| crystal | symmetry | system | theory | remark | result |
|---|---|---|---|---|---|
| LaCu₂P₂ | Fmmm, no. 69 | - | PBEsol | - | volume 16.5 Å3/atom |
| ferric antimonate | Cmmm, no. 65 | - | r²SCAN | - | net spin moment 0.83 μB/atom |
| CaPdPtGe₂ | P4/nmm, no. 129 | - | PBEsol | - | volume 18.5 Å3/atom |
| Ba2ScO4 | I4/mmm | (100) surface, 10.3 Å film | WC | - | work function 4.07 eV |
| Mg₄GaSn₅ | P4/mmm, no. 123 | (101) surface plane, 9.9 Å thick | PBEsol | - | calculated band-gap energy 0.00 eV |
| NiAs-type baria | - | (112̄0) surface plane, 11.2 Å thick | rigid-ion Morse (force field) | - | surface energy σ 0.97 J/m^2 |
| NbMo₃S₃Se₅ | Cm, no. 8 | N-for-S substitution (NS) (next to 2 Mo and 1 Nb), sublattice concentration 1/6 | HSE06+D3(BJ) | - | substitution energy E_sub 2.24 eV |
| FeCoPt2 | I4/mmm | - | PBEsol | - | calculated band-gap energy 0.00 eV |
| Li2VGeO5 | P4/nmm | Mg substituting for Li, 12.5% Mg | r²SCAN | - | a 6.556 angstrom; c 4.479 angstrom; mean dopant-site bond length (CN = 4) 2.055 angstrom; volume change per atom 0.867 % |
| ZrSnS₂Se₂ | C2/m, no. 12 | - | HSE06+D3 | - | mean interlayer distance 6.230 angstrom |
| MgCuAs | P63mc | (10-10) surface, 10.6 Å film | HSEsol | doubtful: the gap is so narrow that the bands may be crossed or inverted | calculated Eg (direct) 0.368 eV |
| WPd8 | I4/mmm | - | PET-OMAD-S (machine-learned potential) | - | bulk modulus K 208 GPa |
| namansilite (NaMnSi₂O₆) | - | (110) surface plane, 12.6 Å thick | r2SCAN+rVV10 | - | largest atomic spin magnetic moment 3.436 μB |
| LaRuPbSi | P2₁/m, no. 11 | - | HSEsol | - | calculated band-gap energy 0.00 eV |
| HfZr₂TiN₄ | C2/m, no. 12 | neutral Ti vacancy (VTi), 32-atom supercell, elemental reference states | PBEsol | - | E_form 3.04 eV |
| K₂YSbSe₄ | P2/m, no. 10 | - | LAK | doubtful: the cell's symmetry or starting geometry may have kept it from a lower structure | calculated widest gap in the density of states around EF 1.811 eV; calculated occupied-unoccupied gap 1.811 eV |